Calculated properties

At the r2SCAN level, a (001)-oriented Ta₇Nb₈TlC₁₆ surface [P1̄] shows a work function φ of 3.91 eV.
At the r2SCAN level, a (100)-oriented BiSn₇O₁₆ surface [Immm] shows a work function φ of 6.21 eV.
At the r²SCAN+rVV10 level, the (010) surface of Ta4SiTe4 [Pbam] shows a work function φ of 4.87 eV.
At the r2SCAN level, a (100)-oriented LaPtSi₂ surface [Cmcm] shows a work function φ of 3.87 eV.